DFT results

formula  symmetry  functional  volume [A^3/atom]
LuCo2Be3  P6/mmm, No. 191  r2SCAN  11.6
Li2In3  P4/mmm, No. 123  r2SCAN  21.1
LiCeBr4F  I-4, No. 82  r2SCAN+rVV10  28.7
Rh3TlBi2  P6/mmm  r2SCAN+rVV10  20.9
Sc3O3(BO3)  P63/m, No. 176  r2SCAN  11.9
CaNiCu4  P-6m2  r2SCAN  14.3
Li2YCu2Si2  R-3m, No. 166  r2SCAN  16.3
TlSbP2Se6  P21, No. 4  r2SCAN+rVV10  27.0